Task: estimate the PBEsol+SOC result for HfNbSi2O7 in No. 5.
Answer: N(E) within ~0.4 eV of EF 0.320 states/eV per atom

Task: estimate the r2SCAN-L result for Rh3Pt3Au2Zn4 in No. 139.
Answer: N(E) within ~0.4 eV of EF 0.676 states/eV per atom

Task: estimate the r²SCAN result for In6S2Se2Te5 in No. 12.
Answer: N(E) within ~0.4 eV of EF 0.208 states/eV per atom

Task: estimate the LDA result for ordered In0.5Al0.25Ga0.25Se in No. 121.
Answer: N(E) within ~0.4 eV of EF 0.109 states/eV per atom, enthalpy of mixing ΔH_mix from the I4/mcm end members InGaSe2 and InAlSe2 1.136 meV per atom, G_Hill 26.15 GPa, modulus of elasticity (Hill average) 64.09 GPa, max. Γ phonon freq. (computed cell) 387.8 cm⁻¹ and polycrystalline Poisson's ratio ν (Hill average) 0.225